DFT results

[HSE06 hybrid DFT] Ba-Pt compound BaPt3 (R-3m, rhombohedral), (10-10) surface, 5.2 Å slab: theoretical band gap E_g = 0.00 eV
[DFT (PBEsol)] palladium silver telluride (Pd8AgTe2) (C2/m, monoclinic), (110) surface, 7.8 Å slab: N(E) within ~0.2 eV of E_F = 0.633 states/eV per atom
[r2SCAN meta-GGA] Li3SbNi2O6 (C2/m), (010) surface, 8.9 Å film: CBM depth below vacuum = 3.51 eV
[MACE-MPA-0 (machine-learned potential)] Zn7S3Se4 (R3m, rhombohedral), substitutional Bi on the Se site (site 2 of 4), 1/12 substitution: ΔE_sub = 2.52 eV
[DFT (PBEsol)] calcium scandium palladium arsenide (Ca2ScPd3As4) (P-4m2, tetragonal), substitutional Ti on the Sc site, 1/4 substitution: N(E) within ~0.4 eV of E_F = 0.365 states/eV per atom
[rVV10] tin titanium oxide (SnTiO3) (P-1, triclinic), substitutional Ga on the Ti site, 1/6 substitution (remark: doubtful: it relaxed to a cell whose proportions differ from the given one's by over 8%): ΔE_sub = 5.03 eV
[r2SCAN meta-GGA] Sc-In-Ga compound Sc6InGa (P4/mmm, tetragonal), substitutional Li on the Ga site, 1/4 substitution: length of lattice vector a = 4.484 Å, cell parameter along the c axis = 8.885 Å, average nearest-neighbor distance at the 12-coordinate dopant site = 3.176 Å, lattice volume change on a per-atom basis = 1.221 %
[r2SCAN meta-GGA] La-Ni-Ga compound LaNi2Ga (R-3m, rhombohedral), substitutional Fe on the Ni site, 1/16 substitution: length of lattice vector a = 4.173 Å, cell parameter along the c axis = 14.50 Å, average nearest-neighbor distance at the 10-coordinate dopant site = 2.713 Å, lattice volume change on a per-atom basis = 0.054 %
[HSE06 hybrid DFT] Cs2MoOBr5 (I4mm, tetragonal), (100) surface, 11.2 Å slab: CBM depth below vacuum = 4.31 eV
[HSE06+D3(BJ)] In2Sb4Se4Te5 (Cm): theoretical band gap E_g = 0.46 eV
[DFT (PBEsol)] Ti3Fe2Al (P4/mmm): V/N = 13.5 Å³ per atom
[r2SCAN+rVV10] Rh-Ni-Ga compound Rh3NiGa2 (P4/mmm, tetragonal): total magnetic moment per atom = 0.31 Bohr magnetons per atom